DFT results

Formula  Space group  System  Functional  Remark  Result  lab value
LaF$_3$  P6$_3$/mmc  under uniaxial strain of +2% in the [0001] direction, other dimensions fixed  PBEsol  -  strong-absorption onset (α = 10 μm⁻¹) 6.482 eV; reflectivity at 589 nm 7.462 %; optical constant n at 589 nm 1.752; optical constant k at λ = 589 nm 0.000; optical constant n at 193 nm 2.297; optical constant k at λ = 193 nm 0.075  unstrained LaF3 (P-3c1): refractive index = 1.592 (single crystal, at 1064 nm, 300 K)
Pt$_3$Ni$_3$GeSi$_2$  I$\bar{4}$m2  at p = 2 GPa  PBEsol  -  calculated band gap 0.00 eV  -
In$_3$Ga$_4$P$_6$As  Cm  (100) biaxial strain, ε = -1.5%  HSE06  -  calculated minimum direct band gap 1.875 eV  -
InAlPBi  P3m1  -  PBEsol+D3  -  arithmetic mean of the Voigt and Reuss shear moduli 23.79 GPa; polycrystalline Young's modulus (Hill) 62.26 GPa; second-order elastic constant C$_{11}$ 88.34 GPa; second-order elastic constant C$_{12}$ 41.91 GPa; second-order elastic constant C$_{13}$ 28.07 GPa; second-order elastic constant C$_{33}$ 116.0 GPa  -
C32H22Br2O2  P-1  -  rVV10  without LO-TO splitting  maximum zone-center phonon frequency (no LO-TO splitting) 3126 cm^-1  -
NaInO$_2$  R$\bar{3}$m  -0.8% axial strain in the [1$\bar{1}$00] direction  HSE06  -  calculated minimum direct band gap 3.662 eV; strain energy 0.610 meV per atom; longitudinal stress in uniaxial tension (+) or compression (−) -1.634 GPa  unstrained NaInO2 (R-3m): band gap = 3.9 eV (powder)
La2NiSn  Pnma  -  MACE-MPA-0 (machine-learned potential)  -  atomic volume 28.3 Å³/atom  -
Pt$_2$NiAl$_3$  R3m  -  r2SCAN  -  atomic volume 16.4 Å³/atom  -
WTiS$_2$Se$_2$  P3m1  -  GFN1-xTB (tight binding)  doubtful: it relaxed to a cell whose proportions differ from the given one's by over 8%  near-Fermi-level density of states (DOS, window half-width ≈ 0.2 eV) 1.090 states/eV per atom  -
NbRh$_4$Al$_5$  P4/mmm  -  rSCAN  doubtful: it includes the strain energy of another functional's geometry  ΔE$_f$ -1.00 eV per atom  -
GeGaF$_5$  C2/c  -  HSE06  -  strong-absorption onset (α = 10 μm⁻¹) 5.850 eV; reflectivity at 589 nm 5.748 %; optical constant n at 589 nm 1.631; optical constant k at λ = 589 nm 0.000; optical constant n at 193 nm 2.061; optical constant k at λ = 193 nm 0.776  -
SrPt$_3$B  P4mm  same cell size and shape as CaPt$_3$B  PBEsol  -  bulk modulus B$_0$ 208 GPa  -
RbNa$_2$ReO$_4$  I$\bar{4}$  -  rSCAN  -  calculated band gap 2.18 eV  -
Ni$_2$Pd$_4$Cu$_3$Sn$_3$  P3m1  -  WC  -  near-Fermi-level density of states (DOS, window half-width ≈ 0.4 eV) 0.500 states/eV per atom  -
Sr$_4$HgPb$_2$  R$\bar{3}$m  -  PBEsol  -  bulk modulus B$_0$ 28 GPa  -
AgCo$_7$  P$\bar{6}$m2  -  BEEF-vdW  -  net magnetic moment μ 1.45 Bohr magnetons per atom  -
RbSmO$_2$  R$\bar{3}$m  -1.5% axial strain in the [0001] direction  PBEsol  -  average Poisson strain 0.274 %  -
Ga$_2$S$_2$Te  Immm  -  WC  without LO-TO splitting  maximum zone-center phonon frequency (no LO-TO splitting) 296 cm^-1  -
V$_2$FeCo  P4/mmm  same cell size and shape as Ti$_2$FeCo  PBEsol+DMFT  -  max. long-lived d moment (PM state) 0.961 μ_B; largest instantaneous d-electron local moment 1.962 μ_B; quasiparticle mass enhancement 2.298  -
Ba4Fe  Pm-3m  -  HISS  without LO-TO splitting  maximum zone-center phonon frequency (no LO-TO splitting) 120 cm^-1  -
RuPtNi$_4$  C2/m  -  MACE-MPA-0 (machine-learned potential)  without LO-TO splitting  maximum zone-center phonon frequency (no LO-TO splitting) 221 cm^-1  -
ZrMnNi$_2$  Pmmm  -  PBEsol  not the ground state  calculated band gap 0.00 eV  -
VMn$_4$Mo$_5$  P4/mmm  -  PET-OMat-S (machine-learned potential)  -  second-order elastic constant C$_{44}$ 67.44 GPa; Voigt-Reuss-Hill Poisson ratio ν$_{VRH}$ 0.349; polycrystalline longitudinal elastic wave velocity v$_l$ 5.551 km s⁻¹; transverse wave speed c$_T$ in a polycrystalline solid 2.674 km s⁻¹; elastic Debye temperature θ$_D$ 375.1 K  -
In$_5$As$_3$S$_3$  Pmm2  (010) biaxial strain, ε = +2.4%  PET-MAD-S 1.6 (machine-learned potential)  -  strain energy 7.712 meV per atom; avg. in-plane stress (+ = tension) 1.776 GPa  -
TaPb2  Fddd  +1% uniaxial strain along [010]  PET-OMat-S (machine-learned potential)  -  strain energy 0.892 meV per atom; longitudinal stress in uniaxial tension (+) or compression (−) 1.145 GPa  -
1T-SiTe$_2$  P$\bar{3}$m1  -  LDA+SOC  -  ΔE$_f$ 0.02 eV per atom  -
Ni4HfSi3  Cmm2  -  r2SCAN  without LO-TO splitting  maximum zone-center phonon frequency (no LO-TO splitting) 384 cm^-1  -
NaNbS$_2$  P$\bar{6}$m2  -  LDA  -  direction-averaged hole mass m$_h$ (harmonic mean) 0.647 m0  -
MgHg3S2Se2  R3m  -  PBEsol  -  atomic volume 21.1 Å³/atom  -
La$_4$SiO$_8$  C2/m  -  r2SCAN  -  ΔE$_f$ -3.35 eV per atom  -
InAlPAs  P3m1  -  HLE17  -  calculated minimum direct band gap 1.112 eV  -
WAl$_{12}$  Im$\bar{3}$  -  r2SCAN  -  atomic volume 16.5 Å³/atom  -